DFT results

Formula & Symmetry & System & Functional & Result & measured \\
\hline
Be$_{35}$TcO$_{36}$ & Cm, no. 8 & - & r2SCAN meta-GGA & maximum on-site magnetic moment 0.48 μB; magnetic polarization J 0.00 T; FM stabilisation energy against the most favourable competing order -2 meV per magnetic atom & - \\
La2AgN & Cmcm & (010) surface & r2SCAN meta-GGA & workfunction 3.27 eV & - \\
Ag$_{4}$Sn & I4/m, no. 87 & - & r2SCAN+rVV10 & ρ 10.10 g/cm^3; decomposition energy (negative if stable) 11 meV atom⁻¹; crystal binding energy relative to isolated atoms 3.22 eV/atom; total DOS at the Fermi energy 0.25 per eV per atom & Ag4Sn (Mg type (hP2), P63/mmc): density = 10 g/cm³ \\
c-Zr3N4 & I-43d & interstitial Fe & the study of a defect (r2SCAN, against HSE06's band edges) & defect formation energy (DFE) with E$_{F}$ at the center of the band gap, under defect-favoring growth conditions 5.58 eV; interstitial formation energy at mid-gap (elemental reference) 5.28 eV & - \\
Na$_{2}$PdS$_{2}$ & Cmc2$_{1}$, no. 36 & - & HSE06 hybrid DFT & calculated electronic band gap 2.03 eV & - \\
antiperovskite K$_{3}$OBr & - & - & r2SCAN meta-GGA & depth of the in-gap state of the self-trapped hole 1.06 eV; STH binding energy 0.434 eV & - \\
Sc$_{3}$Te$_{2}$S$_{2}$ & R$\bar{3}$m, no. 166 & - & r2SCAN+rVV10 & E$_{form}$ -1.75 eV/atom & - \\
ordered MnCoGe$_{0.5}$Si$_{0.5}$ & Pmc2$_{1}$, no. 26 & - & r2SCAN meta-GGA & ρ 7.28 g/cm^3; decomposition energy (negative if stable) 37 meV atom⁻¹; crystal binding energy relative to isolated atoms 4.42 eV/atom; total DOS at the Fermi energy 0.15 per eV per atom & - \\
Zr$_{4}$Cu$_{2}$In$_{5}$(10$\bar{1}$) surface & P2/m, no. 10 & - & r2SCAN meta-GGA & ΔE$_{ads}$ of undissociated H$_{2}$ at the r²SCAN level -0.39 eV & - \\
Zr2Ni3P3 & Pnma & - & r2SCAN meta-GGA & shear modulus G 97 GPa; Young's modulus of elasticity 248 GPa & - \\
A15 Mo3Sn & Pm-3n & (100) surface & r2SCAN meta-GGA & workfunction 4.26 eV & - \\
KLiMgTe$_{2}$ & P3m1, no. 156 & - & the study of doping limits (r2SCAN, against HSE06's band edges) & p-type doping limit above the VBM 0.64 eV; E$_{C}$ − E$_{F}$ at the n-type doping limit 0.35 eV & - \\